Simulation summary

Calculations on the gas-phase dissociative ionization e⁻ + BH2(CO) → BH2⁺ + CO + 2 e⁻ with CCSD(T)//ωB97X-D3(BJ) (remark: not checked against measurements) yield a thermochemical threshold energy at 0 K of 10.30 eV.
With CCSD(T)//ωB97X-D3(BJ), we obtain for the dipolar dissociation (DD) channel e⁻ + SeOF3 → F⁻ + [SeOF2]⁺ + e⁻ (gas phase) (remark: not checked against measurements) a thermochemical threshold energy at 0 K of 9.37 eV.
Calculations on the gas-phase dissociative electron attachment e⁻ + CH2FO → HCOF⁻ + H (parent molecule: fluoromethoxy radical) with r2SCAN-D4//ωB97X-D3(BJ) (remark: not checked against measurements) yield a thermochemical threshold energy at 0 K of 1.02 eV.
With PBE0-D3(BJ)//ωB97X-D3(BJ), we obtain for the gas-phase dissociative ionization e⁻ + Zn(acac)2 → Zn(acac)⁺ + acac + 2 e⁻ (acac: acetylacetonato) (remark: not checked against measurements) a thermochemical threshold energy at 0 K of 11.01 eV.
Calculations on the gas-phase dissociative ionization e⁻ + tBuF → CH3CF(CH2)CH3⁺ (rearranged) + H + 2 e⁻ (parent molecule: tert-butyl fluoride) with r2SCAN-D4//ωB97X-D3(BJ) yield a thermochemical threshold energy at 0 K of 11.11 eV.
With ωB97M-V//ωB97X-D3(BJ), we obtain for dissociative electron attachment to gas-phase HfOCl2 yielding HfOCl⁻ + Cl (remark: not checked against measurements) a thermochemical threshold energy at 0 K of 3.04 eV.
Calculations on the gas-phase dissociative ionization e⁻ + SiMe(OH)3 → SiMe(OH)2 + OH⁺ + 2 e⁻ with B2GP-PLYP-D3(BJ)//ωB97X-D3(BJ) (remark: not checked against measurements) yield a thermochemical threshold energy at 0 K of 18.69 eV.
With CCSD(T)//ωB97X-D3(BJ), we obtain for the gas-phase electron-impact dissociative ionization Co(SiCl3) + e⁻ → Co⁺ + SiCl3 + 2e⁻ (remark: not checked against measurements) a thermochemical threshold energy at 0 K of 10.21 eV.
Calculations on the TaI2⁺ + O + 2e⁻ channel in electron ionization of gaseous TaOI2 with PBE0-D3(BJ)//ωB97X-D3(BJ) (remark: not checked against measurements) yield a thermochemical threshold energy at 0 K of 15.29 eV.
Calculations on the gas-phase dissociative ionization e⁻ + SiH(NHtBu) → SiH + NHtBu⁺ (rearranged) + 2 e⁻ with PBE0-D3(BJ)//ωB97X-D3(BJ) (remark: not checked against measurements) yield a thermochemical threshold energy at 0 K of 9.16 eV.
Calculations on the gas-phase dissociative electron attachment e⁻ + CH3C≡CH → CH3CC + H⁻ (parent molecule: propyne) with r2SCAN-D4//ωB97X-D3(BJ) (remark: not checked against measurements) yield a thermochemical threshold energy at 0 K of 4.88 eV.
With ωB97M-V//ωB97X-D3(BJ), we obtain for the gas-phase ion-pair formation e⁻ + SnFBr2 → SnBr2⁺ + F⁻ + e⁻ (remark: not checked against measurements) a thermochemical threshold energy at 0 K of 9.14 eV.
Calculations on dissociative electron attachment to gas-phase SiCl2(NH2) yielding SiCl(NH2)⁻ + Cl with ωB97M-V//ωB97X-D3(BJ) (remark: not checked against measurements) yield a thermochemical threshold energy at 0 K of 2.51 eV.
Calculations on the gas-phase ion-pair formation e⁻ + i-C3F7CN → i-C3F7⁺ + CN⁻ + e⁻ (parent molecule: heptafluoroisobutyronitrile) with B2GP-PLYP-D3(BJ)//ωB97X-D3(BJ) (remark: not checked against measurements) yield a thermochemical threshold energy at 0 K of 10.84 eV.
Calculations on the gas-phase dissociative ionization e⁻ + AsCl2(NHtBu) → AsCl2⁺ + NHtBu + 2 e⁻ with PBE0-D3(BJ)//ωB97X-D3(BJ) (remark: not checked against measurements) yield a thermochemical threshold energy at 0 K of 11.40 eV.
With B2GP-PLYP-D3(BJ)//ωB97X-D3(BJ), we obtain for the gas-phase electron-impact dissociative ionization e + Co(CO)(NO)(PF3) → Co(NO)(PF3)⁺ + CO + 2e (remark: not checked against measurements) a thermochemical threshold energy at 0 K of 8.67 eV.